{"compound": "CdBiAs", "space_group": "R3m", "method": "r2SCAN+rVV10", "crystal density [g/cm³]": 8.42, "energy relative to the most stable decomposition products [meV per atom]": 195, "cohesive energy (E_coh) [eV/atom]": 2.22, "Fermi-level density of states [per eV per atom]": 0.411}
{"compound": "Be2Sn2As3P", "space_group": "C2", "method": "r2SCANh", "volume per atom [A^3/atom]": 21.5}